DFT results

| Formula | Space group | Functional | Theoretical energy gap [eV] |
|---|---|---|---|
| monoclinic Pd4Na8TeS7 | Cm | hybrid DFT (HSE06) | 0.88 |
| orthorhombic Zn3H2Cl4 | Fdd2 | hybrid DFT (HSE06) | 5.80 |
| Al2GeSe4 | C2 | DD-r2SCANH with spin-orbit coupling | 1.84 |
| orthorhombic Ga2Sr2O5 | Ima2 | hybrid DFT (HSE06) | 3.46 |
| Cs7Li4TlTa4O16 | P1 | r2SCANh | 5.03 |
| macedonite (TiPbO3) | - | HSEsol | 2.92 |
| monoclinic InSbS4 | P2/m | hybrid DFT (HSE06) | 1.12 |
| rhombohedral Bi3LuO6 | R3 | hybrid DFT (HSE06) | 3.32 |